Within PBE+D3, hexagonal Be in P6_3/mmc, hexagonal (at 10 GPa) is found to have a lowest ω_opt(Γ) (< 0 if imaginary) of 508.3 cm⁻¹.
Within PET-OMat-S (machine-learned potential), orthorhombic TaTiGe2 in Pmmm, orthorhombic (remark: without LO-TO splitting) is found to have a top zone-centre optical mode of 223 cm⁻¹.